TASK gives PbCd2SeTe2 (space group Cm) a theoretical minimum vertical band gap of 2.574 eV.
SCAN predicts that MgZn4Se5 (space group I-4m2) (remark: doubtful: it includes the strain energy of another functional's geometry) has a formation energy of -0.90 eV atom⁻¹.
MACE-MPA-0+D3(BJ) (machine-learned potential) predicts that P3S3O2 (space group I4/mmm) (remark: without LO-TO splitting) has a highest Γ-point phonon frequency of 571 1/cm.
DFT (LDA) gives HfV2Al4 (space group I4/mmm) (remark: doubtful: it includes the strain energy of another functional's geometry) a formation energy of -0.33 eV atom⁻¹.
mBEEF predicts that Sm6IrO12 (space group R-3) (remark: doubtful) has a maximum local spin moment of 4.978 μB.
DD-RSH-CAM predicts that CaMgS2 (space group Cmcm) has a theoretical E_g of 4.61 eV.
PET-OMat-S (machine-learned potential) gives Ti2N (space group R-3m) (on the lattice of Mo2N) a softest optical mode frequency at q = 0 (negative if unstable) of 224.3 1/cm.
DFT-r2SCAN predicts that hexagonal close-packed Ru (uniaxial [0001] strain of +1.5%) has a lattice parameter a of 2.693 Å, a c-axis length of 4.333 Å, a theoretical density of 12.34 g/cm3, a mean NN distance of 2.666 Å, a smallest first-neighbour distance of ruthenium of 2.666 Å and a longest Ru–X distance (X = first-shell neighbor) of 2.693 Å. In the lab, unstrained Ru (P63/mmc) shows a = 2.706, c = 4.281 Å (single crystal, 293 K, X-ray diffraction) and a density of 12.45 g/cm³ (wrought metal).
DFT-HSE06 predicts that MnPd2Pt (space group P4/mmm) has a second-order elastic constant C13 of 146.3 GPa, a second-order elastic constant C33 of 227.6 GPa, a second-order elastic constant C44 of 98.18 GPa, a maximum local spin moment of 4.418 μB, a Hill-averaged Poisson ratio of 0.325 and a polycrystalline longitudinal elastic wave velocity v_l of 4.501 km s⁻¹.
DFT (LDA) gives Zn4SeTe3 (space group P4/mmm) a compression modulus of 71 GPa.
HSEsol+SOC gives Hf2V3Pt (space group R-3m) (uniaxial [0001] strain of -0.75%) a V/N of 15.7 Å³/atom.
SevenNet-l3i5 (machine-learned potential) gives TiVTaC3 (space group Imm2) a compression modulus of 299 GPa.
WC gives Cs2CaCd2S4 (space group C2/m) a formation energy of -1.34 eV atom⁻¹.
DFT-PBEsol predicts that Rh5Al3 (space group Cmmm) has a compression modulus of 223 GPa.
PET-OMAD-S (machine-learned potential) gives Nb3C2 (space group R-3c) a softest optical mode frequency at q = 0 (negative if unstable) of 170.0 1/cm.
DFT-PBEsol predicts that In2GaPSb2 (space group P3m1) (remark: without LO-TO splitting) has a highest Γ-point phonon frequency of 309 1/cm.